Simulation summary

Mo1 Se3 Te1 W1 (Pmm2), Se_{i}× defect, 24-atom cell / HSE06 hybrid DFT (remark: doubtful: the cells may differ in a second way, such as a distortion that only some of them made, so their differences needn't come from the stated change) / calculated widest DOS gap near the Fermi level EF: 0.715 eV / calculated occupied-unoccupied gap: 0.715 eV
Pb4Sn2S3Se3 (Pmm2), neutral Pb vacancy (site 2 of 4), 24-atom cell / HSE06 hybrid DFT / calculated widest DOS gap near the Fermi level EF: 0.341 eV / calculated occupied-unoccupied gap: 0.000 eV
zinc metagermanate ilmenite, Ni_{Zn} defect, 1 in 8 / HSE06 hybrid DFT / calculated widest DOS gap near the Fermi level EF: 4.353 eV / calculated occupied-unoccupied gap: 4.353 eV / total spin magnetic moment of the cell: 2 μ_B / largest local magnetic moment (spin contribution): 1.753 μ_B
B2 K1 O6 Ta1 (Pmn2_1), Va_{B}× defect, 40-atom cell / r2SCAN meta-GGA / calculated widest DOS gap near the Fermi level EF: 3.014 eV / calculated occupied-unoccupied gap: 0.568 eV
thortveitite-type scandium pyrogermanate, Si_{Ge} defect, 1 in 6 / GW (G₀W₀@r²SCAN) / calculated widest DOS gap near the Fermi level EF: 7.222 eV / calculated occupied-unoccupied gap: 7.222 eV
Ag3 Sb1 Te4 (Pmn2_1), Si_{Sb} defect, 1 in 4 / BEEF-vdW / calculated widest DOS gap near the Fermi level EF: 0.786 eV / calculated occupied-unoccupied gap: 0.000 eV
Mg2CdHg4Te7 (Cm), neutral Te vacancy (site 7 of 7), 42-atom cell / MGGAC / calculated widest DOS gap near the Fermi level EF: 0.980 eV / calculated occupied-unoccupied gap: 0.980 eV
A-type Y2O3 (P-3m1), Se substituting for O (6-fold site), 1 in 27 / DD-PBE0 / calculated widest DOS gap near the Fermi level EF: 5.608 eV / calculated occupied-unoccupied gap: 5.608 eV [experimental value: undoped Y2O3 (Ia-3): band gap 5.6 eV (approximate)]
Al2 As1 B1 P2 (P3m1), Sb_{P} defect (next to 1 B), 1 in 18 / evGW@r²SCAN / calculated widest DOS gap near the Fermi level EF: 1.864 eV / calculated occupied-unoccupied gap: 1.864 eV
calcium lead sulfide CaPb4S5 (I4/m) / DFT-LDA / calculated widest DOS gap near the Fermi level EF: 0.898 eV / calculated occupied-unoccupied gap: 0.898 eV
tantalum vanadium oxide Ta2VO6 (P-31m), Va_{O}× defect, 27-atom cell / HSE06 hybrid DFT / calculated widest DOS gap near the Fermi level EF: 1.435 eV / calculated occupied-unoccupied gap: 1.435 eV / total spin magnetic moment of the cell: 9 μ_B / largest local magnetic moment (spin contribution): 2.675 μ_B
F1 Pr1 S1 (P4/nmm) / HSE06 hybrid DFT / calculated widest DOS gap near the Fermi level EF: 2.035 eV / calculated occupied-unoccupied gap: 2.035 eV / largest local magnetic moment (spin contribution): 1.904 μ_B [experimental value: optical gap 2.6 eV (tetragonal, PbFCl type, diffuse reflectance)]